Computed values

compound & symmetry & case & functional & isomer shift against InSb (Sb) [mm/s] & quadrupole coupling (Sb) [mm/s] & field gradient Vzz (Sb) [×10²¹ V/m²] & field gradient's asymmetry (Sb) \\
\hline
Sc$_{4}$CSb$_{2}$N & P$\bar{3}$m1 & 121Sb nuclear gamma resonance (NGR) spectrum & r2SCAN & -0.43 & 13.59 & -31.0 & 0.00 \\
Ca$_{4}$Sb$_{2}$Te & I$\bar{4}$2d & 121Sb nuclear gamma resonance (NGR) spectrum & r2SCAN+rVV10 & 1.59 & -2.26 & 5.16 & 0.72 \\
SbO(PO$_{4}$) & Fddd & 121Sb nuclear gamma resonance (NGR) spectrum & r2SCAN & 8.77 & 10.23 & -23.3 & 0.47 \\
Sc$_{3}$Hf$_{3}$MnSb$_{2}$ & P$\bar{6}$2m & 121Sb nuclear gamma resonance (NGR) spectrum & r2SCAN & 1.93 & -0.35 & 0.80 & 0.00 \\
FePd$_{6}$Sb & P4/mmm & 121Sb nuclear gamma resonance (NGR) spectrum & r2SCAN & 0.63 & -0.65 & 1.48 & 0.00 \\
AcFeSbO6 & P-31c & 121Sb Mössbauer spectrum & r2SCAN & 7.86 & -2.96 & 6.76 & 0.59 \\
K2BaCdBiSb & Pmc21 & 121Sb Mössbauer spectrum & r2SCAN+rVV10 & 0.78 & 9.90 & -22.6 & 0.92 \\
ZnSnBiSb & R3m & 121Sb nuclear gamma resonance (NGR) spectrum & r2SCAN+rVV10 & -0.92 & 6.52 & -14.9 & 0.00 \\
Hf$_{2}$MoSb & P4/mmm & 121Sb nuclear gamma resonance (NGR) spectrum & r2SCAN & 2.27 & -5.08 & 11.6 & 0.00 \\
Y$_{4}$Bi$_{2}$Sb & I$\bar{4}$2d & 121Sb nuclear gamma resonance (NGR) spectrum & r2SCAN+rVV10 & 1.65 & -3.28 & 7.47 & 0.00 \\
Ti$_{8}$VSb$_{2}$ & Immm & 121Sb nuclear gamma resonance (NGR) spectrum & r2SCAN & 2.76 & -2.26 & 5.16 & 0.68 \\
SrAg$_{6}$Sb$_{2}$ & P4/mmm & 121Sb nuclear gamma resonance (NGR) spectrum & r2SCAN & -0.31 & -11.77 & 26.8 & 0.00 \\
Zr$_{4}$C$_{2}$SbP & P$\bar{6}$m2 & 121Sb nuclear gamma resonance (NGR) spectrum & r2SCAN & 0.16 & 10.96 & -25.0 & 0.00 \\
Pd$_{7}$InBi$_{2}$Sb$_{2}$ & C2/m & 121Sb nuclear gamma resonance (NGR) spectrum & r2SCAN & -0.15 & 6.62 & -15.1 & 0.03 \\
LaRh$_{2}$Sb & Pnma & 121Sb nuclear gamma resonance (NGR) spectrum & r2SCAN & 2.52 & -3.62 & 8.25 & 0.76 \\
YNiSb & P6$_{3}$/mmc & 121Sb nuclear gamma resonance (NGR) spectrum & r2SCAN & 2.60 & -0.42 & 0.97 & 0.00 \\